stibnite Sb2S3 [Pnma] (+0.75% uniaxial strain along [001]) was studied in rev-vdW-DF2, where its electron effective mass m* equals 0.44 m_e.
Within r2SCAN, PtPd3Fe4 [I4/mmm] is found to have a density of states N(E) averaged over approximately E<sub>F</sub> ± 0.2 eV of 0.590 states/eV per atom, a spin polarization P close to the Fermi level of -49.40 % and a largest on-site spin moment of 3.149 Bohr magnetons.
monoclinic Sn<sub>3</sub>NbS<sub>5</sub>Se<sub>3</sub> [No. 8] was studied in WC, where its density of states N(E) averaged over approximately E<sub>F</sub> ± 0.4 eV equals 0.320 states/eV per atom.
monoclinic PdNiCo<sub>6</sub> [No. 6] was studied in HSE06 (remark: doubtful: the cells may be in different spin or electronic states, so their differences needn't come from the stated change), where its density of states N(E) averaged over approximately E<sub>F</sub> ± 0.4 eV equals 0.340 states/eV per atom, its spin polarization P close to the Fermi level equals -32.60 % and its largest on-site spin moment equals 2.083 Bohr magnetons.
Within CAM-B3LYP, tetragonal HfCrF<sub>6</sub> [No. 139] (pressurized to 9 GPa) is found to have a net spin moment of 0.50 μ_B/atom.
cubic MnCr<sub>4</sub>AgSe<sub>8</sub> [No. 216] (-1.6% (001) biaxial strain) was studied in r2SCAN, where its density of states N(E) averaged over approximately E<sub>F</sub> ± 0.4 eV equals 0.235 states/eV per atom, its spin polarization P close to the Fermi level equals 76.58 % and its largest on-site spin moment equals 4.103 Bohr magnetons.
Within PET-OMat-S (machine-learned potential), tetragonal ZnIr<sub>2</sub>Hf<sub>2</sub> [No. 127] is found to have an E<sub>f</sub> of -0.67 eV/atom.
cubic RhMnTe [No. 216] was studied in SevenNet-l3i5 (machine-learned potential), where its V/N equals 19.6 Å³ per atom.
Within SCAN, trigonal CrBaPO<sub>6</sub> [No. 149] is found to have a net spin moment of 0.11 μ_B/atom.
Within PET-OMat-S (machine-learned potential), HgZnSe2 [P63mc] is found to have a K<sub>0</sub> of 47 GPa.
Within PBEsol, tetragonal FeRu<sub>2</sub>Sc<sub>3</sub> [No. 123] (pressurized to 12 GPa) is found to have a density of states N(E) averaged over approximately E<sub>F</sub> ± 0.2 eV of 0.930 states/eV per atom, a spin polarization P close to the Fermi level of -37.72 % and a largest on-site spin moment of 0.959 Bohr magnetons.
Within GLLB-SC, moissanite-6H (SiC) (sheared by +3.6% between the [11-20] and [1-100] axes) is found to have a hole effective mass m<sub>h</sub>* harmonically averaged over directions of 0.663 m_e. As measured, unstrained SiC (6H, P63mc) has a hole mass of 1 m_e.
InTeCl [C2/m] was studied in rev-vdW-DF2 (remark: doubtful: the cells may differ in a second way, such as a distortion that only some of them made, so their differences needn't come from the stated change), where its calculated E<sub>g</sub> equals 1.16 eV.
Within r2SCAN+rVV10, rhombohedral Sn<sub>2</sub>SBr<sub>2</sub> [No. 166] is found to have an electron effective mass m* of 0.29 m_e.
Within r2SCAN+rVV10, Ga4AlPN6 [R3] is found to have a V/N of 11.1 Å³ per atom.
KSiN5O2 [P21/c] was studied in MACE-MPA-0 (machine-learned potential), where its V/N equals 15.3 Å³ per atom.